| crystal | symmetry | theory | result |
|---|---|---|---|
| monoclinic BiSc4Sb2Te | P2/m | r²SCAN+rVV10 | unscreened Drude plasma energy 3.39 eV; lowest plasmon frequency 15.86 eV; percentage of solar radiation absorbed by an opaque slab 59 %; daylight transmittance of a 10 nm film 32 %; bandwidth of hyperbolic dispersion 0.00 eV; avg. Im ε_inter for λ from 800 to 2500 nm 9.4 |
| ZrFe4Zn | F-43m | r2SCAN | unscreened Drude plasma energy 3.49 eV; lowest plasmon frequency 15.57 eV; Q_LSP (−ε′/ε″) at 633 nm 0.02; percentage of solar radiation absorbed by an opaque slab 39 %; daylight transmittance of a 10 nm film 21 %; avg. Im ε_inter for λ from 800 to 2500 nm 53 |
| hexagonal CuZr5Ge3 | P63/mcm | r2SCAN | unscreened Drude plasma energy 3.01 eV; minimum unscreened plasma energy over polarizations 2.11 eV; lowest plasmon frequency 17.15 eV; percentage of solar radiation absorbed by an opaque slab 48 %; daylight transmittance of a 10 nm film 26 %; bandwidth of hyperbolic dispersion 0.00 eV |
| tetragonal GaCuBaGe2 | I-4m2 | r2SCAN | unscreened Drude plasma energy 3.11 eV; minimum unscreened plasma energy over polarizations 2.68 eV; lowest plasmon frequency 12.96 eV; percentage of solar radiation absorbed by an opaque slab 44 %; daylight transmittance of a 10 nm film 19 %; bandwidth of hyperbolic dispersion 0.00 eV |